First-principles data

compound & system & functional & remark & result \\
\hline
ε1-Cu₃Ge & r2SCAN structure, axes a < c < b & r2SCAN with spin–orbit coupling & - & average Fermi velocity 9.63 ×10⁵ m/s \\
TiO₂ (rutile phase, 8-f.u. supercell, 1 Ti replaced with Si) & (101) film clamped to the lattice of RuO2, space group P-1, the ideal rutile cell's axes & PBEsol on r2SCAN+rVV10 geometries & not checked against measurements & average BEC of O along a -2.95 e; average Born dynamical charge of O along b -2.84 e; average c-axis Born charge of oxygen -3.49 e \\
4H-SiC & Cu atom occupying a Si lattice site (CuSi), 4H polytype, charge 0, spin 3/2, on the hexagonal site of Si, about C3v symmetry, nucleus: Cu with 4 C at 2.01 to 2.02 Å, part of the defect and with the most spin & r2SCAN on HSE06 geometries & transition-metal guests' couplings missed their lab check; much of the isotropic part may be the PAW potential's error; the orbital term is left out, and may be large & copper-63 isotropic hyperfine parameter -134 MHz \\
gas-phase bond cleavage in ZrI₃⁻ yielding ZrI₂ + I⁻ & - & ωB97M-V//ωB97X-D3(BJ) & not checked against measurements; a ground state's spin is unsure & 0 K dissociation energy 2.59 eV \\
MeNH2 adsorbed on Ru(0001), with a quarter layer of O in hcp hollows (2×2) & coverage 0.99 per nm², intact & r2SCAN+rVV10 & - & shortest bond length between an N atom of the adsorbate and an Ru atom of the surface 2.21 Å; maximum change in C–N bond length upon adsorption 0.015 Å; maximum change in C–H bond length upon adsorption -0.010 Å; maximum change in N–H bond length upon adsorption 0.007 Å \\
gas-phase dissociation InCl2(OtBu)⁻ → InCl2⁻ + OtBu & - & ωB97M-V//ωB97X-D3(BJ) & not checked against measurements & 0 K dissociation energy 1.81 eV \\
MoO₂I(ads) on O-precovered Mo(110) with an O areal density of 6.2 × 10^14 cm⁻² & 1.12 nm² cell & RPBE//rev-vdW-DF2 & the same calculation in rev-vdW-DF2 missed its lab check on clean surfaces; the layer rearranges into a higher form than its reference, and a lower one may exist; a bond is so stretched that an adsorbate may be little more than its pieces; an adsorbed state may be short-lived & adsorption energy difference from the bare surface (positive if weaker) 1.59 eV \\
gaseous [MnBr2]2 & - & PBE0-D3(BJ) & a ground state's spin is unsure & energy of the undecet relative to the singlet 7.3 kJ/mol \\